DFT results

Task: estimate the r2SCAN+rVV10 result for Pb(111) on scheelite-type PbWO4(101) (remark: this method failed a lab check: a work of adhesion's change between two substrates).
Answer: work of separation 0.350 J/m2, work of adhesion Wad (at most 2γ_metal) 0.346 J/m2 and contact angle (CA) 105 degrees

Task: estimate the r2SCAN+rVV10 with HSE06 band edges result for Pnma SrCO3(001) on Cmc21 Ge2ON2(100).
Answer: band offset VBM(film) − VBM(substrate) 2.33 eV and band offset CBM(film) − CBM(substrate) 4.27 eV

Q: What does r2SCAN meta-GGA give for a 4H-SiC channel with an amorphous B2O3 dielectric (remark: a learned potential made the glass)?
A: The dielectric film density is 1.55 g cm⁻³ and the insulator ε∞ is 1.93.

Q: What does r2SCAN+rVV10 with HSE06 band edges give for a P63/mmc AgCoO2(10-10)/I-42d CuGaSe2(101) junction?
A: The band offset VBM(film) − VBM(substrate) is -1.45 eV and the band offset CBM(film) − CBM(substrate) is -0.0138 eV.